Task: estimate the r2SCAN+U+rVV10 result for K6FeCl8 (space group Immm).
Answer: VB1–VB2 splitting in the spin channel of the VBM 1.45 eV and absolute VBM↑–VBM↓ separation 0.86 eV

Q: What does r2SCAN+U give for Mn2O3 (space group C2/c, No. 15)?
A: The VB1–VB2 splitting in the spin channel of the VBM is 0.40 eV.